When 2H-MoTe2:W (P63/mmc, [W] = 5.4×10²⁰ cm⁻³, 4.17% of Mo sites) (layered bulk crystal, periodic neutral dopants, pristine r2SCAN+rVV10 cell, no SOC) is calculated with HSE06 on r²SCAN+rVV10 geometries (remark: this method missed its lab check), the calculated change in the gap between the host-like VBM and CBM on doping is 0.004 eV. We ran r2SCAN on AlSb:Zn (F-43m, [Zn] = 1.1×10²¹ cm⁻³, 6.25% of the Al sublattice) (periodic dopant array, charge state q = 0, cell fixed to the undoped r2SCAN+rVV10 lattice, no SOC) (remark: the same calculation in HSE06 missed its lab check) and found that its calculated change in the gap between the host-like VBM and CBM on doping is -0.046 eV.